Crystal & Space group & Method & E_f [eV per atom] \\
\hline
half-Heusler HfPdSn & F-43m & vdW-DF2 & -0.54 \\